r²SCAN (CP2K, on a learned potential's structure, mesh ang: 28, transmission mesh ang: 130) predicts that the Ru bicrystal boundary on (10-12) has a GB resistance-area product (RA) of 0.545 fΩ m².
r²SCAN (our DFT code, on a learned potential's structure, cutoff ev: 500, lead ang: 26, mesh ang: 28, transmission mesh ang: 130) gives the Σ13(510) GB of Cu (V_Cu at the loosely packed site, S_Cu at the tightly packed site) a GB resistance-area product (RA) of 0.525 fΩ m².
HSE06 + spin-orbit coupling gives the antimony dopant replacing silicon at film site 1, next to 1 Ti and 3 Si atoms, in sample 4 of an amorphous Ti0.50Si0.50 contact to silicon a dopant segregation energy referenced to the bulk of -0.82 eV and an electron SBH shift of 0.045 eV.
r²SCAN (our DFT code, on a learned potential's structure, mesh ang: 28, transmission mesh ang: 130) gives a Σ5(210) grain boundary in Cu with O in hole 1 a GB resistance-area product (RA) of 1.263 fΩ m².
the mean of r²SCAN and BEEF-vdW gives O adsorbed on monolayer Al on Ir(111) an E_ads(O) at 1/4 ML of -4.90 eV, a ΔWF at 1/4 ML coverage of 0.23 eV and an energy of interchanging the first and second layers of the O-covered surface of 1.3 eV atom⁻¹.
r²SCAN (our DFT code, free layers: 3, k points: 12, layers: 7) gives chemisorbed oxygen on Pd(111) with -3% lattice strain an E_ads(O) at 1/4 ML of -1.29 eV and an adsorption energy of oxygen on increasing the coverage from 1/4 to 1/2 ML of -0.44 eV.
HSE06 (our DFT code, on a learned potential's structure, coarse mesh) gives the Cu Σ5(210) GB with interstitial C (site 3) in a 2× supercell an average segregation energy per defect of -0.85 eV and a GB energy of 0.38 J/m².
r²SCAN (VASP, on a learned potential's structure, coarse mesh) gives a (10-11) Ru grain boundary containing one C atom in each of interstitial voids 1 and 3 an average segregation energy per defect of -0.42 eV and a GB energy of -0.43 J/m².
HSE06 (VASP, unrelaxed) gives As for Si in plane 1 (site 7, with 1 Ti and 3 Si as neighbours) at a contact of amorphous Ti0.50Si0.50 on Si, wide sample 5 a dopant segregation energy referenced to the bulk of -0.62 eV and an electron SBH shift of -0.128 eV.
CCSD(T) at the basis limit gives the insertion CF2 + H3C–SiH3 → H3C–CF2–SiH3 an activation barrier for insertion of 95.54 kJ mol⁻¹, an E(products) − E(reactants) of -206.84 kJ mol⁻¹ and a ΔE_ST of the inserting species of 242.27 kJ mol⁻¹.
r²SCAN (our DFT code, four layers) gives O adsorbed on monolayer Al on Ag(111) an E_ads(O) at 1/4 ML of -4.58 eV.
r2SCAN predicts that a (10-15) Ru GB with S solute in interstitial void 2 has an average segregation energy per defect of -2.06 eV, a GB energy of 0.9 J/m², a volume expansion per unit boundary area of 0.494 Å and a GB resistance-area product (RA) of 0.847 fΩ m².
r²SCAN (CP2K, on a learned potential's structure, transmission mesh ang: 130) predicts that a (11-24) Ru GB with O solute in interstitial void 3 has a GB resistance-area product (RA) of 0.791 fΩ m².
r2SCAN gives a Σ = 5 (210) grain boundary in pure molybdenum a volume expansion per unit boundary area of 0.272 Å and a GB resistance-area product (RA) of 0.848 fΩ m².
r2SCAN predicts that a Σ7 (123) CSL boundary in rhodium with solute F in interstitial void 1 has an average segregation energy per defect of -1.68 eV and a volume expansion per unit boundary area of 0.654 Å.
HSE06 (VASP, unrelaxed, k points: 2) gives interstitial P in the amorphous film of an a-Ti0.50(Si,Ge)0.50/Si0.5Ge0.5 contact (site 3, 2 Ti, 2 Ge and 2 Si neighbors, sample 17) a dopant segregation energy referenced to the bulk of -0.36 eV and an electron SBH shift of 0.009 eV.
MP2 (Psi4) predicts that the insertion of AlCl into H3Si-NH2 has an activation barrier for insertion of 62.38 kJ mol⁻¹.
r²SCAN (VASP, relaxed, cutoff ev: 600, force limit: 0.02) predicts that Li migration in the +1 charge state along O-Si⁴⁺-O at the Si(001)/SiO2 interface under +1.0% strain (model B, around site 30, Si-O-Si angles 153° and 157°) has a migration energy of 0.32 eV.
HSE06 + spin-orbit coupling gives B_Si at the a-Ni0.50Si0.50/Si contact (plane 1, site 1, 4 Si neighbours, sample 3) a dopant segregation energy referenced to the bulk of -0.46 eV and an electron SBH shift of 0.049 eV.
HSE06 predicts that O hopping along O-Si⁴⁺-O in amorphous SiO2, model D (around 40: Si-O-Si 123° and 128°) has an E_f (relative to the atom in c-Si) of 3.74 eV, a final-state energy relative to the initial state of the hop of 1.33 eV and a migration energy of 2.84 eV.
CCSD(T) at the basis limit predicts that the insertion AlCl + Cl2HSi–OH → Cl2HSi–AlCl–OH has an activation barrier for insertion of 59.16 kJ mol⁻¹ and an E(products) − E(reactants) of -86.61 kJ mol⁻¹.
the mean of r²SCAN and BEEF-vdW predicts that oxygen adsorbed on +2%-strained Co(0001) with a subsurface Cu layer has an E_ads(O) at 1/4 ML of -2.95 eV, a frequency of the oxygen vibration normal to the surface at 1/4 ML coverage of 457 1/cm and an energy of interchanging the first and second layers of the O-covered surface of 0.34 eV atom⁻¹.
LDA (SIESTA, on a learned potential's structure, basis: double-ζ polarised, mesh ang: 28, transmission mesh ang: 130) predicts that the S-doped Mo Σ9(114) grain boundary (S replacing Mo at the open site) has a GB resistance-area product (RA) of 0.899 fΩ m².
r2SCAN gives B_Si at the a-Ti0.50Si0.50/Si contact (plane 2, site 1, 4 Si neighbours, sample 14) a volume change on adding the dopant of -5.61 Å3, a residual energy (dopant removed) of -0.00015 eV and an absolute residual volume change after dopant removal of 0.38 Å3.
r2SCAN gives S for Si in the film (site 9, with 6 Ti and 3 Si as neighbours) at a contact of amorphous Ti0.50Si0.50 on Si, sample 1 a volume change on adding the dopant of 2.11 Å3, a residual energy (dopant removed) of 0.00031 eV and an absolute residual volume change after dopant removal of 0.047 Å3.
r²SCAN (our DFT code, on a learned potential's structure, mesh ang: 32) predicts that a Σ9(221) grain boundary in Cu with C in hole 1 and C in hole 3 and O for its roomy atom has an average segregation energy per defect of -0.83 eV and a GB energy of -1.19 J/m².
r²SCAN (VASP, free layers: 2, k points: 12, layers: 4) predicts that O adsorbed on monolayer Al on Pt(111) has an E_ads(O) at 1/4 ML of -4.88 eV and a frequency of the oxygen vibration normal to the surface at 1/4 ML coverage of 460 1/cm.
r²SCAN (our DFT code, on a learned potential's structure, mesh ang: 32) predicts that a Σ19(116) grain boundary in W with substitutional S at the loose site has an average segregation energy per defect of -2.87 eV.
BEEF-vdW (Quantum ESPRESSO, free layers: 2, k points: 12, layers: 4) predicts that O adsorbed on monolayer Ru on Ir(111) has an E_ads(O) from 1/2 to 1 ML of -1.65 eV.
r²SCAN (VASP, on a learned potential's structure, mesh: 2, spin orbit: False) gives Ge hopping along B(for Si⁰)-Si³⁺-O at a Si(001)/SiO2 interface, model A (entry 25: Si-Si 2.34 Å, Si-O-Si 140°) a final-state energy relative to the initial state of the hop of -0.450 eV.
the mean of r²SCAN and BEEF-vdW predicts that oxygen adsorbed on +3%-strained Ru(0001) with a subsurface Rh layer has an E_ads(O) at 1/4 ML of -3.04 eV, an adsorption energy of oxygen on increasing the coverage from 1/4 to 1/2 ML of -2.53 eV, an E_ads(O) from 1/2 to 1 ML of -1.96 eV, a ΔWF at 1/4 ML coverage of 0.19 eV, a frequency of the oxygen vibration normal to the surface at 1/4 ML coverage of 439 1/cm and an energy of interchanging the first and second layers of the O-covered surface of 0.029 eV atom⁻¹.
HSE06 + spin-orbit coupling gives As_Si at the a-Mo0.33Si0.67/Si contact (plane 3, site 1, 4 Si neighbours, sample 1) a dopant segregation energy referenced to the bulk of -0.59 eV and an electron SBH shift of -0.425 eV.